Computed values

Calculations on δ-Ni2Al3 with hybrid DFT (HSE06) (remark: not checked against measurements) yield a product ρλ of resistivity and mean free path (constant mean free path, along a) of 11.8 ×10⁻¹⁶ Ω m², a product ρλ of resistivity and mean free path (constant mean free path, along c) of 18.9 ×10⁻¹⁶ Ω m² and a product ρλ of resistivity and mean free path (constant mean free path, averaged over directions) of 13.5 ×10⁻¹⁶ Ω m². With ωB97X-D3(BJ), we obtain for gaseous GaOI⁺ (doublet, cation of: iodooxogallium) a zero-point energy of 0.081 eV. Calculations on a defect pair of N on a lattice site and Si on a lattice site in C (Fd-3m) (energetically preferred configuration in each charge state) with hybrid DFT (HSE06) yield a transition level above valence band (0/-1) of 4.19 eV, a pressure coefficient of the transition level's height above the valence band (0/-1) of 1 meV/GPa and a pressure coefficient of the transition level's depth below the conduction band (0/-1) of 4 meV/GPa. With DFT (PBEsol), we obtain for the band of the Ge-H stretch of GeH bonded to Ge and two Si (one mode per cell) at the reacting site after the step SiH2Cl2(g) → SiHCl2* + H* (at two bonded surface atoms (bare Ge and bare Ge)) on otherwise H-passivated (110) surface of Si (1.3 nm² supercell) (remark: not checked against measurements; the product may have lower forms) an infrared intensity (per cell, field normal to the surface) of 7.1 km/mol. Calculations on the Y + Y system (two neutral atoms in free space) (classical trajectories on the repulsive branch of the lowest potential curve found, at the stated c.m. energy) with scalar-relativistic CCSD(T) (remark: not checked against measurements) yield a momentum-transfer cross section (at 100 eV) of 5.08 Å², a momentum-transfer cross section (at 300 eV) of 3.14 Å² and a momentum-transfer cross section (at 1000 eV) of 1.65 Å². With r2SCAN + T-matrix and Boltzmann transport, we obtain for La on In's site in zinc-blende InP (F-43m) (neutral, 1e20 defects/cm³) (remark: this method missed its lab check) a lattice thermal conductivity at 200 K of 28.0 W/(m K), a lattice thermal conductivity at 400 K of 16.3 W/(m K) and a lattice thermal conductivity at 600 K of 11.4 W/(m K). With r2SCAN-D4//ωB97X-D3(BJ), we obtain for the gas-phase dissociative ionization e⁻ + CoCl2(SMe2) → CoCl2⁺ + Me2S + 2 e⁻ (remark: not checked against measurements) a thermochemical threshold energy at 0 K of 11.05 eV. With harmonic transition-state theory on rev-vdW-DF2, we obtain for Mo(NH)Br* → Mo(NH)* + Br* on the Mo/N-terminated β-Mo2N(001) surface (remark: this method missed its lab check on barriers; the program warned about an electronic state; the saddle has no imaginary mode on a rigid slab) a log10 of the backward rate constant in s⁻¹ (300 °C, per site at unit coverages) of 11.2. With ωB97X-D3(BJ), we obtain for gaseous YCl2(NEtMe)⁻ (doublet, anion of: dichloro(ethylmethylamido)yttrium) a zero-point energy of 3.027 eV. Calculations on an I atom (bonded to Ti, and to 2 Ru of the surface; one of 3 alike) of intact adsorbed TiI4 on clean (110) surface of RuAl (θ = 1.00 nm⁻²) with r2SCAN ΔSCF on r2SCAN+rVV10 geometries (remark: its lab check passed, but had no case like this; partly dissociated, with a bond stretched by over 18%; at best metastable, as a reacted form is lower) yield a core-level I 3d5/2 binding energy (from the Fermi level, calibrated to one measured line) of 619.94 eV. With hybrid DFT (HSE06), we obtain for a vacancy of O next to interstitial H in anatase TiO2 (I41/amd) (in its lowest form at each charge) (remark: an unsure charge correction; the pair may not be bound; not checked against measurements) a change in formation energy at a hydrostatic volume change of +1.5% (charge +3, Fermi level at the valence band top) of -233 meV, a change in formation energy at +2% biaxial strain in the (001) plane (charge +3, Fermi level at the valence band top) of -304 meV and a change in formation energy at +1% strain under uniaxial stress along [100] in the most favourable orientation (charge +3, Fermi level at the valence band top) of -118 meV. With PBE0-D3(BJ), we obtain for gaseous V(NtBu)(OMe)3 a dipole moment of 3.47 D, a HOMO energy of -7.45 eV, a computed HOMO-LUMO gap of 6.45 eV, a zero-point energy of 663.0 kJ/mol, a standard entropy at 298 K of 580 J/(mol K) and a harmonic wavenumber of the strongest infrared band of 1156 cm-1. With scalar-relativistic Hartree-Fock, we obtain for an isolated pair of neutral Li and I atoms (lowest electronic state found, relative to the separate atoms) (remark: not checked against measurements) an interaction energy (1.4 Å apart) of 9.041 eV, an interaction energy (1.5 Å apart) of 5.522 eV, an interaction energy (1.6 Å apart) of 2.913 eV, an interaction energy (1.8 Å apart) of -0.349 eV and an interaction energy (2 Å apart) of -1.950 eV. Calculations on CaPdSi (P21/c) (r2SCAN structure, axes b < a < c) with LAK yield a product ρλ of resistivity and mean free path (constant mean free path, from the conductivity's mean over directions) of 27.1 ×10⁻¹⁶ Ω m². With RPBE on rescaled r2SCAN geometries, we obtain for a free-standing 1.64 nm diameter [100] nanowire of CoSi2 (Fm-3m) (90 atoms per repeat, as Co30Si60, 300 K, current along the wire) (remark: not checked against measurements; partly reconstructed from the ideal cut; the k-mesh may miscount a channel) a ballistic conductance of 7.00 G₀, a ballistic conductance per cross-sectional area of 0.249 ×10¹⁵ S/m², a ratio to the bulk's ballistic conductance per area of 0.317 and a ratio to the bulk's conductivity (at the same constant relaxation time) of 0.0970. With ωB97X-D3(BJ), we obtain for the IrF6 + Al(C2H5)3 → Ir(C2H5)F5 + Al(C2H5)2F TS (ligand exchange, gas phase) (quartet path, step 2 of 2) a Ir-F distance (bond that the reaction breaks) of 2.32 Å, a Ir-F Mayer bond order (bond that the reaction breaks) of 0.20, a Al-C distance (bond that the reaction breaks) of 4.28 Å, a Al-C Mayer bond order (bond that the reaction breaks) of 0.00, a Ir-C distance (bond that the reaction forms) of 2.92 Å and a Ir-C Mayer bond order (bond that the reaction forms) of 0.36.